The band of the Si-O stretch of O bonded to Hf and Si (mixed with the Hf-O stretch of O bonded to Hf and Si; one mode per cell) at the reacting site after the step Hf-O-H* + AlMe3 → Hf-O-AlMe2* + CH4 (earlier: HfCl4 binds at O-H and loses Cl as HCl, then H2O replaces the grafted group's Cl with OH, releasing HCl (three times)) on hydroxylated (101) face of α-cristobalite SiO₂ with 4.9 OH nm⁻² present as single silanols (1.6 nm² cell) was studied in r²SCAN+rVV10 (remark: the product may have lower forms), where its mean length of the bonds involved in the stretch equals 1.614 Å, its Cartesian harmonic force constant k coupling the two atoms along their bond equals 25.6 eV/Å² and its contribution of the assigned motion to the band equals 65 %.

Within r²SCAN+rVV10, the band of the antisymmetric Si-N stretch of NH bonded to two Si (mixed with the bend of NH bonded to two Si; Si-F stretch of F bonded to Si; 9 modes per cell) on β-Si3N4(0001) with 6.0 F and 6.0 NH per nm² (1.5 nm² cell) is found to have a mean length of the bonds involved in the stretch of 1.695 Å, a Cartesian harmonic force constant k coupling the two atoms along their bond of 22.3 eV/Å² and a contribution of the assigned motion to the band of 74 %.

Within DFT-PBEsol, the band of the Si-H stretch of SiH bonded to three Si (3 modes per cell) beside the reacting site before the step SiHCl3(g) → SiCl3* + H* (at two bonded surface atoms (bare Si and bare Si)) on (110)-oriented silicon with hydrogen surface termination outside the reaction site (1.3 nm² cell) is found to have a mean length of the bonds involved in the stretch of 1.510 Å.

Within rev-vdW-DF2, the band of the C-C stretch of CH bonded to two C and Ru (mixed with the bend of CH bonded to two C and Ru; the 2nd highest in wavenumber of 4 such; one mode per cell) at the reacting site after the step C5H5* → C5H4* + H* (earlier: Cp is adsorbed alone) on pristine Ru(0001) slab (1.0 nm² cell) (remark: the product may have lower forms) is found to have a mean length of the bonds involved in the stretch of 1.482 Å.

Within DFT-PBEsol, the band of the O-H stretch of weakly hydrogen-bonded OH bonded to two Hf (the higher in wavenumber of 2 such; one mode per cell) at the reacting site after the step O-H* + (O)2HfCl2* → (O)3HfCl* + HCl (earlier: HfCl4 binds at O-H and loses Cl as HCl, then the grafted group loses Cl as HCl to another O-H; one surface proton had also moved) on hydroxylated monoclinic HfO2(001), with 7.6 bridging OH per nm² (1.1 nm² cell) (remark: the product may have lower forms) is found to have a mean length of the bonds involved in the stretch of 0.978 Å.